Computed values

According to ωB97M-V//ωB97X-D3(BJ), the gas-phase release of a singly charged oxygen cation from NbO2Cl⁺ to form NbOCl (remark: not checked against measurements) has a 0 K dissociation energy of 9.65 eV. According to ωB97M-V//ωB97X-D3(BJ), the dissociation of gaseous Cr(PF3)2⁻ into Cr(PF3)⁻ and PF3 (remark: not checked against measurements) has a 0 K dissociation energy of 0.82 eV. According to ωB97M-V//ωB97X-D3(BJ), gas-phase fragmentation of the SiHClBrI⁻ anion to Br⁻ and neutral SiHClI (remark: not checked against measurements) has a 0 K dissociation energy of 1.69 eV. At the ωB97M-V//ωB97X-D3(BJ) level, the gas-phase dissociation Sb(vinyl)Cl2⁺ → SbCl2 + C2H3⁺ (remark: not checked against measurements) shows a 0 K dissociation energy of 1.98 eV.